formula & functional & remark & Schottky barrier to the conduction band [eV] & Schottky barrier to the valence band [eV] \\
\hline
β-Ga₂O₃(010)–WC interface & r2SCAN with HSE06 band edges & this method failed its lab check & 0.35 & 3.83 \\